{"formula": "CsCl-type CoSi", "sg": "Pm-3m, No. 221", "case": "spins alternating (111) planes", "measured": "CoSi (P213): density 6.56 g/cm³ (300 K)", "xc": "PBEsol", "mass per unit volume [g/cm3]": 6.889, "average nearest-neighbour interatomic distance [angstrom]": 2.388}
{"formula": "cubic Gd3SnN", "sg": "Pm-3m, No. 221", "xc": "PBEsol", "mass per unit volume [g/cm3]": 9.118, "average nearest-neighbour interatomic distance [angstrom]": 2.595, "a [angstrom]": 4.793, "average N-site bond length (6 nearest neighbors) [angstrom]": 2.396}
{"formula": "monoclinic Sn4S3Te", "sg": "C2/m, No. 12", "xc": "r²SCAN", "mass per unit volume [g/cm3]": 5.497, "average nearest-neighbour interatomic distance [angstrom]": 2.864, "a [angstrom]": 14.13, "b lattice parameter [angstrom]": 4.202, "lattice constant c [angstrom]": 7.187, "∠(a, c) of the conventional cell [°]": 98.48}
{"formula": "cubic RhCoCdAl", "sg": "F-43m, No. 216", "xc": "PBEsol", "mass per unit volume [g/cm3]": 9.017, "average nearest-neighbour interatomic distance [angstrom]": 2.622, "a [angstrom]": 6.054, "average Cd-site bond length (8 nearest neighbors) [angstrom]": 2.622}
{"formula": "Sn6Ge5C", "sg": "P3m1", "xc": "r²SCAN", "mass per unit volume [g/cm3]": 5.671, "average nearest-neighbour interatomic distance [angstrom]": 2.516, "a [angstrom]": 4.168, "lattice constant c [angstrom]": 21.17, "average C-site bond length (4 nearest neighbors) [angstrom]": 2.403}
{"formula": "Pt3Ir2PdNi6", "sg": "Pmm2", "xc": "PBEsol", "mass per unit volume [g/cm3]": 15.62, "average nearest-neighbour interatomic distance [angstrom]": 2.573, "a [angstrom]": 3.658, "b lattice parameter [angstrom]": 3.751, "lattice constant c [angstrom]": 11.06, "average Pt-site bond length (12 nearest neighbors) [angstrom]": 2.616}
{"formula": "tetragonal Cs2MoCl4IBr", "sg": "I4mm, No. 107", "xc": "r²SCAN", "mass per unit volume [g/cm3]": 3.894, "average nearest-neighbour interatomic distance [angstrom]": 2.751, "a [angstrom]": 7.746, "lattice constant c [angstrom]": 10.10, "average Mo-site bond length (6 nearest neighbors) [angstrom]": 2.486}
{"formula": "monoclinic CCl3F3Ge", "sg": "C2/m, No. 12", "xc": "HSE06+D3", "mass per unit volume [g/cm3]": 2.245, "average nearest-neighbour interatomic distance [angstrom]": 1.712, "a [angstrom]": 12.13, "b lattice parameter [angstrom]": 9.459, "lattice constant c [angstrom]": 6.401, "∠(a, c) of the conventional cell [°]": 92.22}
{"formula": "C10H10Cl2N2Pd", "sg": "C2/m", "xc": "r2SCAN+rVV10", "mass per unit volume [g/cm3]": 1.977, "average nearest-neighbour interatomic distance [angstrom]": 1.240, "a [angstrom]": 7.321, "b lattice parameter [angstrom]": 14.25, "lattice constant c [angstrom]": 5.403, "∠(a, c) of the conventional cell [°]": 91.37}
{"formula": "orthorhombic Al4NP2As", "sg": "Pmm2, No. 25", "xc": "r²SCAN", "mass per unit volume [g/cm3]": 3.000, "average nearest-neighbour interatomic distance [angstrom]": 2.153, "a [angstrom]": 3.697, "b lattice parameter [angstrom]": 7.522, "lattice constant c [angstrom]": 5.152, "d_avg (Al site to first-shell neighbours) [angstrom]": 2.217}
{"formula": "tetragonal BaLi2GeS4", "sg": "I-42m, No. 121", "measured": "density 3.303 g/cm³ (tetragonal, calculated from X-ray cell), a = 6.638, c = 8.033 Å (tetragonal)", "xc": "PBEsol", "mass per unit volume [g/cm3]": 3.352, "average nearest-neighbour interatomic distance [angstrom]": 2.406, "a [angstrom]": 6.615, "lattice constant c [angstrom]": 7.971, "average Li-site bond length (5 nearest neighbors) [angstrom]": 2.772}
{"formula": "InBiSe2", "sg": "Pm", "xc": "r²SCAN", "mass per unit volume [g/cm3]": 7.140, "average nearest-neighbour interatomic distance [angstrom]": 2.854}
{"formula": "HfMnAuRh", "sg": "F-43m", "xc": "r²SCAN", "mass per unit volume [g/cm3]": 13.16, "average nearest-neighbour interatomic distance [angstrom]": 2.796, "a [angstrom]": 6.456, "average Au-site bond length (8 nearest neighbors) [angstrom]": 2.796}
{"formula": "tetragonal IrAl8", "sg": "I4/mmm, No. 139", "xc": "r²SCAN", "mass per unit volume [g/cm3]": 4.960, "average nearest-neighbour interatomic distance [angstrom]": 2.706, "a [angstrom]": 8.352, "lattice constant c [angstrom]": 3.916, "average Al-site bond length (12 nearest neighbors) [angstrom]": 2.787}
{"formula": "orthorhombic SrNiPb2", "sg": "Cmcm, No. 63", "xc": "r²SCAN", "mass per unit volume [g/cm3]": 8.720, "average nearest-neighbour interatomic distance [angstrom]": 2.823, "a [angstrom]": 4.789, "b lattice parameter [angstrom]": 18.72, "lattice constant c [angstrom]": 4.765, "d_avg (Pb site to first-shell neighbours) [angstrom]": 2.756}
{"formula": "tetragonal V7Mn", "sg": "I4/mmm, No. 139", "xc": "r²SCAN", "mass per unit volume [g/cm3]": 6.676, "average nearest-neighbour interatomic distance [angstrom]": 2.535, "a [angstrom]": 4.163, "lattice constant c [angstrom]": 11.81, "average Mn-site bond length (8 nearest neighbors) [angstrom]": 2.527}